{"formula": "clean Ru(0001) surface", "case": "surface Ru atom (bonded to H and 9 Ru; level with the adsorbate-free surface's top heavy atom; one of 4 alike) beside reacted Ru(EtCp)2 (split into C14H16Ru (on Ru) and 2 × H (on Ru)), surface coverage 0.99 nm⁻²", "xc": "r2SCAN ΔSCF on r2SCAN+rVV10 geometries", "remark": "its lab check passed, but had no case like this; other products may be lower", "Fermi-referenced Ru 3d5/2 XPS binding energy calibrated to a single measured peak [eV]": 279.64, "ΔE_B(Ru 3d5/2) relative to the substrate line [eV]": -0.35, "Ru 3d5/2 BE shift from the substrate line (initial-state part only) [eV]": -0.29, "final-state component of the Ru 3d5/2 CLS (referenced to the substrate line) [eV]": -0.06}
{"formula": "clean (110)-oriented RuAl surface", "case": "surface Ru atom (bonded to 6 Al and 4 Ru, and to C and Al of the adsorbate; 0.2 Å above the adsorbate-free surface's top heavy atom; one of 2 alike) beside intact adsorbed AlMe3, surface coverage 1.00 nm⁻²", "xc": "RPBE ΔSCF on r2SCAN+rVV10 geometries", "remark": "its lab check passed, but had no case like this; its calibration, in a metal, may not carry over", "Fermi-referenced Ru 3d5/2 XPS binding energy calibrated to a single measured peak [eV]": 278.93}